DFT results

## FeB (space group Cmcm), +2.4% biaxial strain in the (001) plane
r2SCAN results
lowest Γ-point phonon frequency excluding acoustic modes (imaginary reported as negative): 229.5 cm-1

## Ag₂AlF₅ (space group Immm, #71)
r2SCAN+D3(BJ)-ATM results
lowest Γ-point phonon frequency excluding acoustic modes (imaginary reported as negative): 79.90 cm-1
average high-frequency dielectric constant: 2.650
mean long-wavelength refractive index: 1.628